Simulation summary

At the r²SCAN level, chlorine substituted for scandium at the symmetrical Σ11 (113)[1-10] tilt boundary in Al3Sc with the L1_2 structure (solute on the Sc site 1.6 Å away from the interface plane, boundary area of 1.11 nm² per solute atom) (remark: not checked against measurements; the solute relaxes over 1 Å off that site) shows a segregation energy E_seg (zero: solute substituting in bulk Al3Sc, negative: bound) of -0.19 eV.